The (100) face of tetragonal uranium diarsenide (No. 129) (7.8 Å thick) was studied in DFT-LDA (remark: doubtful: it includes the strain energy of another functional's geometry), where its surface energy per unit area equals 1.57 J/m^2.